Simulation summary

Within r²SCAN+SOC, Sc₂Rh₄ZnGe in C2/m is found to have a calculated E_gap of 0.00 eV.
Within SevenNet-l3i5 (machine-learned potential), the (100) surface of PbTi2O5 in Pmmn (3.7 Å film) is found to have a surface energy γ of 0.45 J/m2.
La₂NiZnO₆ in C2/m was studied in HSEsol, where its calculated largest eigenvalue gap in the neighborhood of the Fermi level equals 2.025 eV and its calculated HOMO-LUMO gap equals 2.025 eV.
Si substituting for In (next to 4 Ga and 8 In) in In6GaBi in P4/mmm (1 in 24) was studied in PBEsol, where its substitution energy equals 0.79 eV.
The Be_Al defect in nickel(II) aluminate in I4₁/amd (1 of 8 replaced) was studied in HSE12s, where its M_tot per cell equals 9 μB and its maximum local spin moment equals 1.949 μB.
Within HSE12s, the neutral Va_Mg defect in Mg₆Bi₂N in Fm3̄m (36-atom host supercell) is found to have a DOS near EF (about ±0.4 eV) of 0.166 states/eV per atom.
The neutral Va_La defect in La₂ZrRh₄Sb₃ in P4̄m2 (30-atom host supercell) was studied in r2SCAN, where its DOS near EF (about ±0.4 eV) equals 0.684 states/eV per atom.
bismuth oxyselenide in I4/mmm was studied in HISS, where its calculated largest eigenvalue gap in the neighborhood of the Fermi level equals 1.519 eV and its calculated HOMO-LUMO gap equals 1.519 eV.
Within DD-RSH-CAM, Y substituting for Zr in ZrGe2O6 in C2/c (1 in 4) is found to have a calculated largest eigenvalue gap in the neighborhood of the Fermi level of 5.124 eV, a calculated HOMO-LUMO gap of 1.175 eV, a M_tot per cell of 1 μB and a maximum local spin moment of 0.440 μB.
Within r²SCAN+D3(BJ), Rh substituting for Pt (site 1 of 2) in TiPt3Te8 in P-3m1 (1 in 12) is found to have a substitution energy of -0.34 eV.
A (100) slab of CuIn₅ in I4/mcm (thickness t = 10.4 Å) was studied in r²SCAN+SOC, where its DOS near EF (about ±0.2 eV) equals 0.415 states/eV per atom.
A (110) thin film of Sc₂PtPd (thickness of about 9 Å, with substitution of the outermost Pd by Ni) was studied in mBEEF, where its work function equals 3.63 eV.
Within r2SCAN, the Si_Al defect (8-fold site) in Ir₅ZnAl₄ in P4/mmm (1 of 16 replaced) is found to have an a of 2.991 Å, a c of 14.97 Å, an average distance from the dopant site to its 8 nearest neighbors of 2.548 Å and a volumetric strain based on volume per atom of -0.142 %.
CsNaPH in P3m1 was studied in r²SCANh, where its calculated E_gap equals 1.97 eV.
Within HSE06, a (010) slab of Si₂CGe in Cm (thickness t = 10.0 Å) (remark: doubtful: this k-mesh is coarse for a metal) is found to have an ionization energy of 5.05 eV.
Within PET-OMat-S (machine-learned potential), IrPt₂Sn₄ in R3̄m is found to have a bulk modulus B of 113 GPa.